Computed values

Si on the Hf sublattice paired with a missing O atom at the 180° ferroelectric domain wall on (010) in polar orthorhombic (Pca2₁) HfO2, with the tetragonal pattern reversed and the polar layers in register, which is locally Pbca, charge 0, defect at (0, 0, 0) and (0.25, -0.25, -0.25) of the non-polar parent's cell, 3-fold O site, one defect per 53 Å² of wall by LDA on r²SCAN+rVV10 geometries (remark: not checked against measurements; the defect partly reverses its neighbours) → defect-to-DW binding energy (positive means attraction) -0.020 eV, absolute domain-to-domain energy difference of the defect 0.111 eV
N-doped 180° (010) domain wall (N on the O site) in the polar orthorhombic Pca2_1 phase of Hf0.5Zr0.5O2, with the tetragonal pattern reversed and the polar layers in register, which is locally Pbca, cations ordered in planes that alternate along c, at +1% biaxial strain across the polar axis, charge -1, defect at (0.25, 0.75, 0.25) of the non-polar parent's cell, 3-fold O site, one defect per 53 Å² of wall by r²SCAN+rVV10 (remark: not checked against measurements; uncorrected for its images' field, which can attract the wall) → defect-to-DW binding energy (positive means attraction) 0.057 eV, absolute domain-to-domain energy difference of the defect 0.000 eV